HISS run on H interstitial near the polar-face interfaces of SiO₂ on 4H-SiC, model 3, d = 3.1 Å into a-SiO₂, interface 1 (4H-SiC Si face, (0001)), 1O bonded at charge +1, 1Si bonded at charge -1 (remark: one site in one model; a metastable level in HSE06; its rebonding leaves an atom further out short of a bond; the defect moves or rebonds away from this site; the same calculation in HSE06 missed its lab check) finished: Fermi level above the 4H-SiC VBM at which charge states 0 and -1 have equal formation energy = 2.19 eV